formula  space group  system  functional  remark  result
monoclinic Ti3MoCo2Si2Ge  Pm  -  BEEF-vdW  doubtful: the cell and its end members may not have kept one structure  formation energy referenced to the Amm2 phases of Ti3MoCo2Si3 and Ti3MoCo2Ge3 -16.57 meV atom⁻¹
tetragonal perovskite CsSrCl3  -  -  PET-OMat-S+D3(BJ) (machine-learned potential)  -  isotropic shear modulus μ (Hill approximation) 9.38 GPa; VRH-averaged elastic modulus E 24.58 GPa; elastic tensor component C11 28.35 GPa; elastic tensor component C12 16.26 GPa; elastic tensor component C13 14.26 GPa; elastic tensor component C33 53.14 GPa
monoclinic WAlO4  C2/m  rhenium dopant on a tungsten site, on 1 of 6 sublattice sites  HSE06  doubtful: two programs disagree under PBEsol  substitutional energy 1.85 eV
tetragonal AgGaTe2  I-42d  iron dopant on a silver site, on 1 of 8 sublattice sites  r2SCAN  -  substitutional energy 0.88 eV
corundum-type V2O3  R-3c  (10-11) surface, 6.0 Å film  HSE06  -  ionization potential 5.21 eV
Fe2ZnAl  I-4m2  (100) surface, 3.6 Å film  r2SCAN+rVV10  -  net magnetization 1.20 μ_B/atom
rhombohedral LiGaMn2O6  R3  neutral oxygen vacancy (site 1 of 2), 40-atom simulation cell  r2SCAN  -  average outward relaxation of the first-neighbor shell around the defect 0.115 angstrom; greatest distance moved by any host atom 0.216 angstrom
tetragonal TiW4Si10  I4/mmm  -  PBEsol  -  density of states within about 0.4 eV of the Fermi energy 0.203 states/eV per atom
orthorhombic Ni2Co3Ru5  Amm2  -  PBEsol  -  density of states within about 0.4 eV of the Fermi energy 1.369 states/eV per atom; spin polarization near EF -8.58 %; largest single-site spin moment (m_max) 1.050 μ_B; formation energy referenced to the I4/mmm phases of NiRu4 and NiCo4 51.35 meV atom⁻¹
cubic perovskite SrFeO3  Pm-3m  potassium dopant on a strontium site, on 1 of 8 sublattice sites  N12-SX  -  largest single-site spin moment (m_max) 3.025 μ_B
tetragonal CaNiCuSi2  I-4m2  -  r2SCAN+rVV10  -  density of states within about 0.4 eV of the Fermi energy 0.456 states/eV per atom
hexagonal Ta8RuAlC6  P-6m2  scandium dopant on a tantalum site (site 2 of 4), 12.5% Sc doping  HISS  -  density of states within about 0.4 eV of the Fermi energy 0.267 states/eV per atom
monoclinic Ir3Rh5Sn4  Pm  -  vdW-DF3-opt2  -  theoretical energy gap 0.00 eV
hexagonal Sc2Fe3Al(10-10)  P63/mmc  8.6 Å slab  HSE06  doubtful: it includes the strain energy of another functional's geometry  surface formation energy 1.60 J/m^2
monoclinic MnN4H8Cl2  C2/m  -  DD-r2SCANH  -  theoretical largest eigenvalue gap in the neighborhood of the Fermi level 6.981 eV; theoretical HOMO-LUMO gap 6.981 eV; largest single-site spin moment (m_max) 4.626 μ_B
rhombohedral LaFAt2  R3m  tellurium dopant on an astatine site (site 1 of 2), on 1 of 14 sublattice sites  r2SCAN+D3(BJ)  -  lattice parameter a 4.299 angstrom; cell length c 24.60 angstrom; ⟨d⟩ from the doped site to its 6 NNs 3.369 angstrom; volumetric strain based on volume per atom -0.641 %